Simulation summary

Formula  Symmetry  Case  Functional  Result
Rh<sub>2</sub>PtCaO<sub>6</sub>  Cmmm, orthorhombic  -  DFT (r2SCAN)  formation energy from the elements -1.39 eV atom⁻¹
Cu2ZnTi2Ta2O12  Pnnn  -  r²SCAN+U with the gap of HSE06, with independent particles  Im(ñ) of the film at 193 nm 1.15; n (film, λ = 193 nm) 2.22
nitrogen trifluoride  R3c, rhombohedral  -  BSE on r²SCAN  F K-edge XLD 2.98 Mb; Bethe-Salpeter exciton binding energy E<sub>b</sub> of the first F 1s absorption peak 8.7 eV
NbTaO<sub>3</sub>F<sub>3</sub>  R3m, rhombohedral  -  DFT (PBEsol)  B<sub>0</sub> 156 GPa
SrNiO3  C2/m  temperature: 600, bands: hse06, carriers: electrons, doping: 19  AMSET without the carriers' screening of phonons (r²SCAN's bands fitted to HSE06's, with spin-orbit coupling)  Seebeck coefficient calculated with AMSET at 600 K and an electron concentration of 10¹⁹ cm⁻³ -522 uV/K; n-type PF_max at 600 K calculated with AMSET 3.9 μW/(cm K²); maximum n-type power factor along the best axis at 600 K (AMSET) 5.9 μW/(cm K²); best-to-worst-axis S²σ ratio at 600 K from AMSET, at the electron concentration that maximizes the best-axis S²σ 7.1; maximum figure of merit zT under electron doping at 600 K using an assumed lattice thermal conductivity 0.22
IrC3O3Cl  Pma2  -  hybrid DFT (HSE06)  calculated min. direct gap 1.46 eV
Rh<sub>3</sub>Li<sub>2</sub>As  P-3m1, trigonal  -  phonons alone in PBEsol, at 300 K  electron mean free path at room temperature 13.5 nm
Sc2VC2  P-3m1  (10-12) surface  DFT (r2SCAN)  E<sub>surf</sub> 1.24 J m⁻²
W<sub>2</sub>ScC<sub>3</sub>  P6<sub>3</sub>/mmc, hexagonal  (10-11) face  DFT (r2SCAN)  E<sub>surf</sub> 2.92 J m⁻²
Bi2AsS2  C2/m  -  rev-vdW-DF2  calculated density 7.16 g/cm³; ΔE vs. competing phases 22 meV per atom
Ca4CrV3O12  R-3  -  r²SCAN+U  calculated density 3.72 g/cm³; ΔE vs. competing phases 29 meV per atom; density of states at the Fermi level 0.12 per eV per atom
GeSi<sub>4</sub>S<sub>6</sub>  F-43m, cubic  carriers: both  a thermal average over PBEsol's bands (fitted to HSE06's)  conduction-band conductivity mass m*<sub>σ</sub> based on HSE06 band energies 0.318 m₀
rubidium phosphate  Pnma, orthorhombic  -  hybrid DFT (HSE06)  calculated VBM–CBM gap 5.42 eV
IrLaCa<sub>3</sub>  P4/mmm, tetragonal  -  DFT (r2SCAN)  formation energy from the elements -0.33 eV atom⁻¹
Ti<sub>4</sub>Hf<sub>3</sub>Sc<sub>8</sub>ZnN<sub>16</sub>  R3m, rhombohedral  -  r²SCAN, from the optical spectrum  conduction-electron plasma energy 3.90 eV
W<sub>2</sub>Se<sub>7</sub>  P3, trigonal  -  DD-r²SCANH with spin-orbit coupling  calculated VBM–CBM gap 1.64 eV